{"formula": "CoSi", "sg": "P2_13", "case": "(201)-oriented surface, outer planes as cut: Co/Co/Co/Co at depths of 0.0/0.2/0.6/0.7 Å", "xc": "r2SCAN+rVV10//rev-vdW-DF2", "remark": "not checked against measurements", "surface energy (at mid-range chemical potentials) [J/m²]": 3.2}
{"formula": "unsupported (-101) nanosheet comprising 6 cationic layers of m-Hf0.5Zr0.5O2 (P21/c)", "case": "interleaved Hf and Zr atomic planes, adsorbate-free", "xc": "r2SCAN on r2SCAN+rVV10 geometries", "remark": "not checked against measurements", "surface energy (mean of both faces) [J/m²]": 1.5, "energy relative to the bulk monoclinic (P21/c) phase [meV per cation]": 541.8, "magnitude of the difference between its faces' vacuum levels [eV]": 0.00}
{"formula": "vacuum-separated ZrO2 (110) slab containing 6 cation planes and constructed from the tetragonal structure (space group P42/nmc)", "case": "Miller indices referred to a 3.6 × 3.6 × 5.2 Å cell, NH substituted for O, 2 per 26 Å² surface cell on each side", "xc": "r2SCAN+rVV10", "remark": "not checked against measurements; it may have no barrier to the lower form; only metastable", "surface energy (mean of both faces, relative to the crystal and free NH3 and H2O at 0 K) [J/m²]": 3.2, "energy relative to the bulk monoclinic (P21/c) phase and free NH3 and H2O at 0 K [meV per cation]": 952.8, "energy change from the bare film (per O replaced by NH, taking up NH3 and giving off H2O, negative if favorable) [eV]": 0.911, "energy above the lowest structure found for this film [meV per cation]": 91}
{"formula": "a free-standing (101) film of 5 cation layers cut from tetragonal (P42/nmc) HfO2", "case": "indexed on a 3.6 × 3.6 × 5.2 Å cell, with 1 × (O replaced by 2 F) on each face per 45 Å² cell", "xc": "r2SCAN on r2SCAN+rVV10 geometries", "remark": "not checked against measurements; it may have no barrier to the lower form; only metastable", "surface energy (mean of both faces, relative to the crystal and free HF and H2O at 0 K) [J/m²]": 0.4, "energy relative to the bulk monoclinic (P21/c) phase and free HF and H2O at 0 K [meV per cation]": 251.3, "energy change from the bare film (per O replaced by 2 F, taking up HF and giving off H2O, negative if favorable) [eV]": -2.633, "magnitude of the difference between its faces' vacuum levels [eV]": 0.00}
{"formula": "Ni2Al3", "sg": "P-3m1", "case": "(01-11)-oriented surface, outer planes as cut: Al/Ni/Al/Al at depths of 0.0/0.5/0.9/1.9 Å, axes: 4.0 × 4.0 × 4.9 Å", "xc": "r2SCAN+rVV10//rev-vdW-DF2", "remark": "not checked against measurements", "surface energy (at mid-range chemical potentials) [J/m²]": 2.5}
{"formula": "brookite TiO2(100) (Pbca, free-standing slab, 6 cation layers)", "case": "top and bottom surfaces each with 1 H2O added per 28 Å², Miller indices of the 9.2 × 5.4 × 5.1 Å cell", "xc": "r2SCAN+rVV10", "remark": "this method missed its lab check", "surface energy (mean of both faces, relative to the crystal and free H2O at 0 K) [J/m²]": 0.5, "energy change from the bare film (per H2O taken up, negative if favorable) [eV]": -1.482}
{"formula": "a free-standing (100) film of 6 cation layers cut from α-PbO2-type (Pbcn) SnO2", "case": "indexed on a 4.7 × 5.7 × 5.2 Å cell, bare", "xc": "r2SCAN on r2SCAN+rVV10 geometries", "remark": "not checked against measurements", "surface energy (mean of both faces) [J/m²]": 1.9, "energy relative to the bulk rutile (P42/mnm) phase [meV per cation]": 648.3, "energy of the crystal that it was cut from relative to the bulk rutile (P42/mnm) phase [meV per cation]": 50.4, "magnitude of the difference between its faces' vacuum levels [eV]": 0.00}
{"formula": "free-standing θ-Al2O3(100) slab (C2/m) with 6 cation layers", "case": "indices defined for lattice constants 11.8, 2.9, 5.6 Å, nothing adsorbed", "xc": "LDA on r2SCAN+rVV10 geometries", "remark": "not checked against measurements", "surface energy (mean of both faces) [J/m²]": 0.9, "energy relative to the bulk α (corundum, R-3c) phase [meV per cation]": 282.6, "energy of the crystal that it was cut from relative to the bulk α (corundum, R-3c) phase [meV per cation]": 127.8, "magnitude of the difference between its faces' vacuum levels [eV]": 0.00}